We ran r²SCAN+U on Sm2FeMoO6 in P2_1/c (remark: 4f moments left out) and found that its magnetic moment is 0.20 μB/atom.
We ran PBE on LiRhPtAl4 in P4/mmm and found that its magnetic moment is 0.00 μB/atom.
When Fe4Co3Ga in R-3m is calculated with PBE, the magnetic moment is 1.80 μB/atom.
We ran r²SCAN+U on Mg4FeO5 in R-3m (remark: the magnetic order is undecided) and found that its magnetic moment is 0.40 μB/atom.
When NiMnF4 in P2_1/c is calculated with r²SCAN+U, the magnetic moment is 0.50 μB/atom.
We ran r²SCAN+rVV10 on BaPb2Cl6 in P-3m1 and found that its magnetic moment is 0.00 μB/atom.
When RbAuSeS in Cmmm is calculated with r²SCAN+rVV10, the magnetic moment is 0.00 μB/atom.
We ran r2SCAN on AgCr2S4 in R3m (remark: the magnetic order is undecided) and found that its magnetic moment is 0.72 μB/atom.
When RbClO4 in I-42m is calculated with rev-vdW-DF2, the magnetic moment is 0.00 μB/atom.
We ran PBE on MnP in P2_13 and found that its magnetic moment is 0.00 μB/atom. Measurements on MnP (Pnma) find a saturation moment per atom of 0.6 μB (low-temperature saturation value).
We ran PBE on Ca4Bi2As in I4/mcm and found that its magnetic moment is 0.00 μB/atom.
When La2RhI2 in R-3m is calculated with PBE, the magnetic moment is 0.00 μB/atom.
We ran rev-vdW-DF2 on LuInSe2 in R-3m and found that its magnetic moment is 0.00 μB/atom.
When SbSCl7 in P-1 is calculated with r²SCAN+D4, the magnetic moment is 0.00 μB/atom.
We ran PBE on ErCuSn in F-43m (remark: 4f moments left out) and found that its magnetic moment is 0.00 μB/atom.
When LaB4 in P4/mbm is calculated with r2SCAN, the magnetic moment is 0.00 μB/atom.